Calculated properties

formula; case; theory; remark; result
polar orthorhombic (Pca21) ZrO2 with Ti on 6.25% of the cation sites; (111) film at -1% biaxial strain, one quasi-random Zr30Ti2O64 cell, uniform polarization reversal with the polar and spacer layers swapping roles; PBEsol; not checked against measurements; "ferroelectric switching energy barrier 38.7 meV per formula unit; energy difference between the reversed and initial states at fixed dopant positions 0.0 meV per formula unit; half the switched polarization along c 57.1 μC/cm2"
polar orthorhombic (Pca21) HfO2 with Lu on 6.25% of the cation sites and Nb on 6.25% of the cation sites; stress-free, one quasi-random Hf28Lu2Nb2O64 cell, lowest unconstrained path found for polarization reversal in 32 formula units; PBEsol; not checked against measurements; ferroelectric switching energy barrier 56.3 meV per formula unit
wurtzite Al0.75Sc0.25N co-doped with Zn (2.08% of cation sites) and Si (2.08% of cation sites); zero stress, single Al34Sc12SiZnN48 SQS, lowest-energy unconstrained switching path found, 48 f.u. reversed; HSE06 on r²SCAN+rVV10 geometries; not checked against measurements; ferroelectric switching energy barrier 71.5 meV per formula unit
wurtzite Al0.75Sc0.25N with substitutional Be (4.17% of cations) and substitutional O (4.17% of anions); no applied stress, one quasirandom Al34Sc12Be2N46O2 supercell, single-domain homogeneous reversal by way of the h-BN-type structure; r²SCAN+rVV10; not checked against measurements; "ferroelectric switching energy barrier 123.4 meV per formula unit; energy difference between the reversed and initial states at fixed dopant positions 6.4 meV per formula unit; half the switched polarization along c 114.9 μC/cm2"
Pca2_1 Hf0.5Zr0.5O2:(Gd,Si) with 12.5% Gd and 6.25% Si on the cation sublattice and 3.12% charge-compensating V_O on the O sublattice; cell relaxed to zero stress, single Hf13Zr13Gd4Si2O62 SQS, all units switched together through Pbcm, oxygen penetrating the cation planes; HSE06 on r²SCAN+rVV10 geometries; "not checked against measurements; a more distorted form of the stress-free polar phase is lower"; ferroelectric switching energy barrier 192.6 meV per formula unit
polar orthorhombic (Pca21) HfO2 with Ce on 3.12% of the cation sites; stress-free, one quasi-random Hf31CeO64 cell, uniform polarization reversal with oxygen crossing the cation planes, through Pbcm; HSE06 on r²SCAN+rVV10 geometries; not checked against measurements; ferroelectric switching energy barrier 197.6 meV per formula unit
wurtzite GaN with B on 8.33% of the cation sites; (0001) film at -2% biaxial strain, one quasi-random Ga44B4N48 cell, uniform polarization reversal through the layered hexagonal structure; r2SCAN; not checked against measurements; "ferroelectric switching energy barrier 526.1 meV per formula unit; energy difference between the reversed and initial states at fixed dopant positions -0.2 meV per formula unit"
polar orthorhombic (Pca21) Hf0.5Zr0.5O2 with Lu on 6.25% of the cation sites and Ta on 6.25% of the cation sites; stress-free, one quasi-random Hf14Zr14Lu2Ta2O64 cell, uniform polarization reversal through the tetragonal structure; LDA; not checked against measurements; "ferroelectric switching energy barrier 52.1 meV per formula unit; energy difference between the reversed and initial states at fixed dopant positions -3.0 meV per formula unit; half the switched polarization along c 56.5 μC/cm2"
wurtzite GaN with Li on 2.08% of the cation sites and Zr on 4.17% of the cation sites; stress-free, one quasi-random Ga45Zr2LiN48 cell, lowest unconstrained path found for polarization reversal in 48 formula units; r²SCAN+rVV10; not checked against measurements; ferroelectric switching energy barrier 110.1 meV per formula unit
polar orthorhombic (Pca21) Hf0.5Zr0.5O2 with Ti on 6.25% of the cation sites; (111) film at -2% biaxial strain, one quasi-random Hf15Zr15Ti2O64 cell, lowest unconstrained path found for polarization reversal in 32 formula units; r2SCAN; not checked against measurements; ferroelectric switching energy barrier 25.8 meV per formula unit
wurtzite Al0.75Sc0.25N with La on 16.7% of the cation sites; (0001) film at -1% biaxial strain, one quasi-random Al28Sc12La8N48 cell, lowest unconstrained path found for polarization reversal in 48 formula units; r²SCAN+rVV10; "not checked against measurements; the path passes a structure below both polar states; the saddle is unconfirmed"; ferroelectric switching energy barrier 23.5 meV per formula unit
polar orthorhombic (Pca21) Hf0.5Zr0.5O2 with Ce on 6.25% of the cation sites; (111) film at +3% biaxial strain, one quasi-random Hf15Zr15Ce2O64 cell, lowest unconstrained path found for polarization reversal in 32 formula units; r2SCAN; not checked against measurements; ferroelectric switching energy barrier 3.6 meV per formula unit
wurtzite AlN co-doped with Zn (8.33% of cation sites) and Si (8.33% of cation sites); (0001) film, biaxial strain ε = +1%, one Al40Zn4Si4N48 quasirandom cell, lowest-lying unconstrained +P to −P path found, 48 f.u.; PBEsol; not checked against measurements; ferroelectric switching energy barrier 83.6 meV per formula unit
wurtzite GaN with Mg on 8.33% of the cation sites and Si on 8.33% of the cation sites; stress-free, one quasi-random Ga40Mg4Si4N48 cell, uniform polarization reversal through the layered hexagonal structure; r2SCAN; not checked against measurements; "ferroelectric switching energy barrier 448.3 meV per formula unit; energy difference between the reversed and initial states at fixed dopant positions 2.2 meV per formula unit; half the switched polarization along c 134.3 μC/cm2"
wurtzite Al0.83Sc0.17N with Lu on 16.7% of the cation sites; stress-free, one quasi-random Al32Sc8Lu8N48 cell, uniform polarization reversal through the layered hexagonal structure; HSE06 on r²SCAN+rVV10 geometries; not checked against measurements; ferroelectric switching energy barrier 126.6 meV per formula unit
Pca2₁ HfO2 with 3.12% Ca on cation sites, compensated by vacancies on 1.56% of O sites; (111) epitaxial film, biaxial strain of -1%, alloy modelled by one Hf31CaO63 SQS, spatially uniform switching by oxygen transit through the metal planes, via Pbcm; LDA; not checked against measurements; "ferroelectric switching energy barrier 156.2 meV per formula unit; energy difference between the reversed and initial states at fixed dopant positions 0.1 meV per formula unit; half the switched polarization along c 65.3 μC/cm2"